First-principles data

Q: What does DFT-r2SCAN give for cubic platinum dialuminide (Fm3̄m) (fluorite-type structure, in compression along [100], other stresses relaxed)?
A: The transverse strain (perpendicular to the load and to [010], at 0.8% compressive strain) is 0.3 %, the transverse strain (perpendicular to the load and to [010], at 2% compressive strain) is 0.8 %, the transverse strain (perpendicular to the load and to [010], at 4% compressive strain) is 1.5 %, the transverse strain (perpendicular to the load and to [010], at 6% compressive strain) is 2.3 %, the transverse strain (perpendicular to the load and to [010], at 8% compressive strain) is 3.0 % and the transverse strain (perpendicular to the load and to [010], at 10% compressive strain) is 3.8 %.

Q: What does TASK give for a Si dangling bond with three C back-bonds where N replaces the Si, near an Al₂O₃/4H-SiC(0001) interface (0.9 Å into the 4H-SiC from interface 1, the Si face, (0001), of 4H-SiC against Al2O3) (remark: one site in one model; one charge is only metastable; the same calculation in HSE06 missed its lab check)?
A: The transition level above valence band of 4H-SiC (+2/+1) is -0.44 eV.

Q: What does DFT-r2SCAN give for an O atom (neighbours In at 2.11 Å (which has 5 O), In at 2.23 Å (5 O), In at 2.30 Å (6 O), In at 2.31 Å (6 O); 2.41 Å from the defect) at interstitial H (charge -1; as H on metal; nearest metals In at 1.9 Å, In at 2.0 Å, In at 2.8 Å, Zn at 3.0 Å and In at 3.2 Å) in amorphous InZnO_x (In/Zn = 5/1) (remark: not checked against measurements; a learned potential made the glass; usually not the lowest form at this charge; includes a lasting rearrangement of the glass; without the cell's charged background, about 0.2 eV higher per unit of positive charge; with the core hole its sign may differ)?
A: The initial-state O 1s binding-energy shift (relative to its element's mean in the defect-free film) is -0.14 eV and the initial-state O 1s binding-energy shift (relative to the same atom without the defect) is -0.68 eV.

Q: What does DFT-r2SCAN give for an N dangling bond back-bonded to two Si with H added, near the interface of Si₃N₄ with the polar faces of Al₀.₂₅Ga₀.₇₅N (2.8 Å into the amorphous Si3N4 from interface 1, the metal face, (0001), of Al0.25Ga0.75N against Si3N4) (remark: one site in one model; a lower structure may be missing; not checked against measurements)?
A: The binding energy (positive if bound) relative to interstitial H 5.7 Å into the amorphous Si3N4 (Fermi level at mid-gap of Al0.25Ga0.75N) is 1.87 eV.

Task: estimate the detailed balance with unit sticking on r²SCAN+rVV10//rev-vdW-DF2 result for Ru(Me-amd)2(CO)2 adsorbed on Al-terminated RuAl(100) (Me-amd: N,N'-dimethylacetamidinate) (remark: the same calculation in rev-vdW-DF2 missed its lab check on binding energies).
Answer: log10 of the desorption rate constant in s⁻¹ (200 °C) -1.6 and log10 of the desorption rate constant in s⁻¹ (300 °C) 2.5

Q: What does r²SCAN ΔSCF on HSE06 geometries give for a Si atom (bonded to 1 H at 1.70 Å, 3 Si at 2.32 to 2.33 Å and 1 Ge at 2.56 Å; bonded to the added H; 7.7 Å into the Si0.75Ge0.25 from the interface) at interstitial H (charge -1; 8.7 Å into the Si0.75Ge0.25 from the interface) in a stack of SiO2 on Si0.75Ge0.25(001) strained to Si (remark: atoms' shifts narrowly missed their lab check; one small model of the interface; the alloy is an ordered stand-in; the frozen core made Si's shifts 12% too large in test molecules)?
A: The core-level Si 2p binding-energy shift (relative to the same atom without the defect) is -0.49 eV.

Task: estimate the PBEsol on HSE06 geometries result for a F dopant on a C site complexed with a vanadium dopant on a Si site in 4H-carborundum (P6₃mc) (4H polytype, charge 0, spin 1, on the hexagonal site of Si and the quasi-cubic site of C, about Cs symmetry, nucleus: V with 1 F at 1.95 Å and 3 C at 1.99 to 2.01 Å, part of the defect and with the most spin).
Answer: net spin on the atom (in its Voronoi cell) 1.677 electrons

Q: What does rev-vdW-DF2 on r²SCAN+rVV10 geometries give for the reaction Si-O + NH3 → Si-NH2 + H-O of one molecule with one Si-O bond in CaMgSi₂O₆ in non-crystalline form (at one 1.68 Å bond picked as typical, with the attacked Si bonded to 4 O, and the leaving O to 2 Si and 1 Ca at angles of 89° and 124° to the bond) (remark: not checked against measurements; a learned potential made the glass; other bonds change too; the search is unsure in glasses with a metal; includes a lasting rearrangement of the glass)?
A: The energy of the molecule beside the bond before it reacts (relative to the free gas and the empty glass) is 1.42 eV.

Q: What does r²SCAN + harmonic transition-state theory give for diffusion of interstitial Cl in hexagonal AlNTi₂ (P6₃/mmc) (in the fastest direction, within the (001) plane, under 1 bar of Cl2, as if the solution stayed dilute and no compound formed) (remark: not checked against measurements; one saddle of the network is mostly a move of host atoms, with an assumed prefactor)?
A: The log10 of the permeability in atoms/(m s) (100 °C) is -29.4, the log10 of the permeability in atoms/(m s) (400 °C) is -8.6 and the log10 of the permeability in atoms/(m s) (800 °C) is 1.2.

Task: estimate the r²SCAN on HSE06 geometries result for a N dopant on an O site complexed with a Sn dopant on an In site in bixbyite diindium trioxide (Ia3̄) (charge +1, spin 1/2, on the In site with 6 O at a mean 2.18 Å, about C1 symmetry, nucleus: In with 5 O at 2.16 to 2.23 Å and 1 N at 2.17 Å, 2.17 Å from the atom with the most spin).
Answer: quadrupole coupling eQVzz/h of ¹¹⁵In -144 MHz and net spin on the atom (in its Voronoi cell) -0.007 electrons

Task: estimate the DFT-PBEsol result for the band of the Si-O stretch of O bonded to Hf and Si (mixed with the symmetric N-C stretch of CH3 bonded to N; Hf-O stretch of O bonded to Hf and Si; one mode per cell) at the reacting site after the step O-H* + Hf(NMe2)4 → O-Hf(NMe2)3* + HNMe2 on Si₀.₅Ge₀.₅(100), with OH on each dimer's Si and H on its Ge, on alternate sides of the row (1.2 nm² cell) (remark: not checked against measurements; one random arrangement of the alloy; the product may have lower forms).
Answer: infrared intensity (per cell, field normal to the surface) 63 km/mol

Task: estimate the DFT-r2SCAN result for Y on Hf's site next to interstitial Cu in monoclinic HfO2 (P21/c) (charge -2).
Answer: Bader charge of O (one atom 1.6 Å from the defect's centre) -1.28 e, Bader charge of O (one atom 1.9 Å from the defect's centre) -1.37 e, Bader charge of O (one atom 2.3 Å from the defect's centre, the lower in value of 2 sorts there) -1.38 e, Bader charge of O (one atom 2.3 Å from the defect's centre, the higher in value of 2 sorts there) -1.32 e, Bader charge of O (one atom 2.6 Å from the defect's centre) -1.30 e and Bader charge of Hf (one atom 2.6 Å from the defect's centre) 2.58 e

Q: What does DFT (LDA) give for layered hexagonal (held flat) AlN with Be on 4.17% of the cation sites and Zr on 4.17% of the cation sites (stress-free, one quasi-random Al44Be2Zr2N48 cell) (remark: not checked against measurements)?
A: The lattice constant a is 3.282 Å and the lattice constant c is 4.146 Å.

Q: What does rev-vdW-DF2 with spin-orbit coupling give for a GaSe multilayer of 4 layers stacked AbbA-CaaC-BccB-CbbC (sites lettered from the bottom, anions in capitals) (remark: not checked against measurements)?
A: The mean electrostatic potential at layer 2's atoms minus layer 1's (from the bottom) is 36.8 mV, the mean electrostatic potential at layer 3's atoms minus layer 2's (from the bottom) is 24.2 mV and the mean electrostatic potential at layer 4's atoms minus layer 3's (from the bottom) is -12.9 mV.

Task: estimate the HISS result for Hf_Si near the HfO₂/Si(001) interface (8.1 Å into the Si from interface 2, the lower (001) face of Si against HfO2, at a site bonded to 4 Si) (remark: one site in one model; a metastable level in HSE06; includes a wider rearrangement of the stack; its depth differs with its charge).
Answer: transition level above valence band of Si (+2/+1) 0.31 eV

Q: What does LAK on r²SCAN geometries give for an O atom (bonded to 2 Ga and 1 Zn; 2.93 Å from the defect) at an O vacancy holding two H (charge +2; as one H on metal and a hydroxyl; the missing O was bonded to 2 Ga and 1 Zn; nearest metals Ga at 1.8 Å, Zn at 2.2 Å, Ga at 2.9 Å, Zn at 3.1 Å and Ga at 3.2 Å) in amorphous Ga-Zn oxide (Ga:Zn = 1:1) (remark: such values missed their lab check; a learned potential made the glass)?
A: The quadrupole coupling C_Q of ¹⁷O is 4.75 MHz.